Calculated properties

| formula | space group | theory | unscreened plasma frequency [eV] | Fermi velocity v_F (rms) [×10⁵ m/s] | resistivity–mean free path product (ρλ) [×10⁻¹⁶ Ω m²] | ω_p,min [eV] | maximum Drude plasma frequency [eV] | resistivity–mean free path product along the best axis [×10⁻¹⁶ Ω m²] |
|---|---|---|---|---|---|---|---|---|
| Hf3TiAs4 | #156 | r²SCAN | 2.73 | 3.94 | 28.2 | 1.99 | 3.04 | 23.4 |